With PET-OMat-S+D3(BJ) (machine-learned potential), we obtain for InGaSe3 (R3m) a lowest Γ-point phonon frequency excluding acoustic modes (imaginary reported as negative) of 30.94 cm^-1.
With SevenNet-l3i5 (machine-learned potential), we obtain for GaAl₄P₂Sb₃ (R3m, no. 160) a lowest Γ-point phonon frequency excluding acoustic modes (imaginary reported as negative) of 39.33 cm^-1.